| Compound | Symmetry | Case | Theory | Remark | Result |
|---|---|---|---|---|---|
| orthorhombic Mo2Si6W | C222, #21 | (001)-oriented surface, thickness t = 19.9 Å | RPBE | doubtful: it includes the strain energy of another functional's geometry | surface energy 1.80 J/m² |
| Se5Sn3Te | - | sheet | GGA-PBE | - | mean distance to the nearest neighbour 2.765 Å; height between the outermost atoms 3.415 Å; lattice constant a 6.781 Å; mean distance from Te to its 3 nearest neighbours 2.936 Å; mean distance from Se to its 3 nearest neighbours 2.754 Å |